Computed values

VNb<sub>2</sub>S<sub>4</sub> [#12] by r²SCAN => nearest neighbours (V–S) 2.43 Å, nearest neighbours (Nb–S) 2.44 Å
K4CuNp3O12 [I4/mmm] by r²SCAN => mean electron mass 4.50 m_e
In<sub>3</sub>CoLa<sub>4</sub> [#123] by r²SCAN => mean Bader charge (La) 1.16 e, mean Bader charge (Co) -1.23 e, mean Bader charge (In) -1.13 e
HgCuAgSiSe<sub>4</sub> [#82] by r²SCAN => elastic constant (C11) 78.8 GPa, elastic constant (C12) 52.5 GPa, elastic constant (C13) 52.0 GPa, elastic constant (C33) 70.9 GPa, elastic constant (C44) 25.5 GPa, elastic constant (C66) 26.9 GPa